Crystal, System, Method, Remark, Cu-H bond distance [Å], Cu-O bond distance [Å]
clean Cu2O(111), "surface Cu atom (bonded to H and O; 0.8 Å below the adsorbate-free surface's top heavy atom) beside reacted SiH3(NiPr2) (split into C6H16NSi (on Cu and O) and H (on Cu)), coverage 0.81 per nm²", r²SCAN+rVV10, "another termination may be more stable; the surface is metastable, as it has a lower form; includes a rearrangement of the slab; other products may be lower", 1.64, 1.90